Q³ α-cristobalite SiO2(101) surface (4.9 SiOH nm⁻²), band of the symmetric C-H stretch of CH2 bonded to two C (one mode per cell) at the reacting site after the step O-H* + Ru(EtCp)(dmpd) → O-Ru(EtCp)* + Hdmpd (dmpd = 2,4-dimethylpentadienyl), cell covering 1.6 square nanometres | rev-vdW-DF2 (remark: such values missed their lab check in r2SCAN+rVV10; the product may have lower forms) | harmonic wavenumber: 2898 1/cm
clean, 2×1-reconstructed (001) face of silicon, gain peak (mostly the Ge-H stretch of GeH bonded to B, Ge and two Si) in the infrared difference spectrum (after less before, reacting groups only, field normal to the surface, 20 cm-1 line width) of the step BH3(g) → BH2* + H* (at the two atoms of one dimer (bare Ge and bare Ge)), cell covering 2.4 square nanometres | r²SCAN+rVV10 (remark: the product may have lower forms) | harmonic wavenumber: 2010 1/cm
HfZrO4 (space group Pc), interstitial N, polar orthorhombic phase, Hf and Zr in alternate (001) planes, charge +1, C1 symmetry, local vibrational mode: the only one | r2SCAN meta-GGA (remark: its lab check passed, but had no case like this) | harmonic wavenumber: 1016 1/cm | ν̃_harm (¹⁴N → ¹⁵N at the defect's N): 994 1/cm | harmonic wavenumber after ¹⁶O → ¹⁸O isotopic substitution of one oxygen atom 1.40 Å from the defect's nitrogen: 1002 1/cm
4H-silicon carbide (space group P63mc), Mg(Si)-Mg(Si) associate, 4H polytype, charge -1, C1 but nearly Cs symmetry, local vibrational mode: the 3rd highest of 3, mostly of atoms other than the defect's Mg, in a phonon gap | RPBE at r²SCAN's lattice (remark: its lab check passed, but had no case like this; the ground state's spin is unsure) | harmonic wavenumber: 669 1/cm
AlN(10-10) with 1 ML NH2 atop surface Al and 1 ML H atop surface N (one per site), band of the skeletal bend at CH2 bonded to C and N (mixed with the antisymmetric Hf-N stretch of N bonded to two C and Hf; skeletal bend at N bonded to two C and Hf; one mode per cell) at the reacting site after the step N-H* + Hf(NEtMe)4 → N-Hf(NEtMe)3* + HNEtMe, cell covering 0.9 square nanometres | r²SCAN+rVV10 (remark: noisy force constants; the product may have lower forms) | harmonic wavenumber: 416 1/cm | harmonic freq. (deuterated, H → D): 368 1/cm
hydroxyl-covered monoclinic HfO2(001) with 7.6 bridged OH groups per nm², band of the bend of OH bonded to two Hf (the highest in wavenumber of 5 such; one mode per cell) at the reacting site after the step O-H* + HfCl4 → O-HfCl3* + HCl, cell covering 1.1 square nanometres | rev-vdW-DF2 (remark: such values missed their lab check in r2SCAN+rVV10; the product may have lower forms) | harmonic wavenumber: 1203 1/cm
bare (0001) surface of α-Al2O3, band of the antisymmetric N-C stretch of CH3 bonded to N (mixed with the skeletal bend at Al bonded to N and three O; one mode per cell) at the reacting site after the step SiMe3(NMe2) → SiMe3* + NMe2*, cell covering 1.4 square nanometres | DFT (PBEsol) (remark: such values missed their lab check in r2SCAN+rVV10; the product may have lower forms) | harmonic wavenumber: 1185 1/cm
(0001) surface of GaN with three quarters of the outermost gallium atoms bonded to OH and the remainder to H2O, band of the torsion of OH bonded to Ga (mixed with the Ga-O stretch of OH bonded to Ga; torsion of OH2 bonded to Ga; the highest in wavenumber of 4 such; one mode per cell), cell covering 1.0 square nanometres | r²SCAN+rVV10 (remark: the slab has an unscreened polarization field) | harmonic wavenumber: 641 1/cm